DFT results

cubic NaBr(100) with a rutile-type IrO₂(110) overlayer; r2SCAN+rVV10 with HSE06 band edges (remark: this method failed a lab check: a barrier's change between two metals on one substrate); electron barrier: 2.99 eV; hole barrier: 2.35 eV
GaAs₀.₅₆₂₅Sb₀.₄₃₇₅/InP heterojunction (substrate: In₀.₀₆₂₅Ga₀.₉₃₇₅As(001)); HSE06+SOC; electron barrier from the first layer into the second: -0.286 eV; hole barrier from the first layer into the second: 0.856 eV; calculated first layer's gap: 0.855 eV; calculated second layer's gap: 1.42 eV
cubic InAs(110) deposited on rhombohedral RbTmO₂(10-14); r2SCAN+rVV10; work of separation: 0.503 J/m²; shortest distance across: 2.12 Å; interface dipole: 2.04 eV
LaOBr (space group P4/nmm); r2SCAN+rVV10; density: 6.13 g/cm³; energy above competing phases: -183 meV/atom; cohesive energy: 6.19 eV/atom [experiment: density 6.11 g/cm³ (PbFCl type, X-ray density from lattice constants, X-ray diffraction)]
trigonal La₂O₃(01-11) deposited on cubic ThO₂(111), lattice match 2; r2SCAN+rVV10; work of separation: 1.50 J/m²; shortest distance across: 2.40 Å; interface dipole: -0.945 eV
Ir(111) bonded to baddeleyite-structured ZrO₂(001); r2SCAN+rVV10 with HSE06 band edges; electron barrier: 1.82 eV
β-Al₀.₅In₀.₂₅Ga₁.₂₅O₃/β-Al₀.₅Ga₁.₅O₃ heterojunction (substrate: β-Al₀.₅In₀.₂₅Ga₁.₂₅O₃(001)); a dielectric-dependent hybrid+SOC; electron barrier from the first layer into the second: 0.177 eV; calculated first layer's gap: 5.11 eV; calculated second layer's gap: 5.29 eV
SrSnO₃/Sr₀.₅Pb₀.₅ZrO₃ heterojunction (substrate: LaInO₃(001)); a dielectric-dependent hybrid+SOC; hole barrier from the first layer into the second: -1.38 eV; calculated first layer's gap: 3.94 eV; calculated second layer's gap: 4.33 eV